Calculated properties

At the r2SCAN+U level, NbNi4Cu3O12 (Im-3, #204) shows an average Cu Bader charge of 1.21 e, an average Ni Bader charge of 1.48 e, an average Nb Bader charge of 2.71 e and an average O Bader charge of -1.02 e. According to r2SCAN meta-GGA, Sc8OS3 (R-3m, #166) has an average Sc Bader charge of 0.92 e, an average O Bader charge of -1.57 e and an average S Bader charge of -1.92 e. At the r2SCAN meta-GGA level, AlPtSc (Pnma, #62) shows an average Sc Bader charge of 1.63 e, an average Pt Bader charge of -3.34 e and an average Al Bader charge of 1.71 e. According to r2SCAN meta-GGA, antiperovskite PtMn3N has an average Mn Bader charge of 1.05 e, an average Pt Bader charge of -1.53 e and an average N Bader charge of -1.63 e.